First-principles data

Calculations on a Mn atom occupying a Ti lattice site (Mn_Ti) in Ti3Sn [Pm-3m] (1 in 24) with MACE-MPA-0 (machine-learned potential) yield a substitution energy E_sub of 0.43 eV.
Calculations on Al substituting for Fe in FePdNi2N [P4/mmm] (1 in 6) with HSE06 (remark: doubtful: it includes the strain energy of another functional's geometry) yield a substitution energy E_sub of -1.08 eV.
With r2SCAN, we obtain for O substituting for B in Ru7B3 [P63mc] (1 in 12) a substitution energy E_sub of 1.34 eV.
With WC, we obtain for a P atom occupying a S lattice site (P_S) in TaNb4Se2S2 [C2/m] (1 in 6) (remark: doubtful: it includes the strain energy of another functional's geometry) a substitution energy E_sub of 0.36 eV.
Calculations on an Ag atom occupying a W lattice site (Ag_W) (15-fold site) in W5Si3 [C2/c] (1 in 20) with BEEF-vdW (remark: doubtful: it includes the strain energy of another functional's geometry) yield a substitution energy E_sub of 1.97 eV.
Calculations on a Si atom occupying an Al lattice site (Si_Al) (next to 6 Al and 6 Ta) in TiTa5Al2C4 [P3m1] (1 in 8) with r2SCAN yield a substitution energy E_sub of 0.47 eV.
Calculations on As substituting for Si in Al2SiSe [I-42d] (1 in 8) with HSE06 yield a substitution energy E_sub of -0.37 eV.
Calculations on an In atom occupying a Tl lattice site (In_Tl) in Rb2NaTlF6 [Fm-3m] (1 in 4) with r2SCAN (remark: doubtful) yield a substitution energy E_sub of -3.39 eV.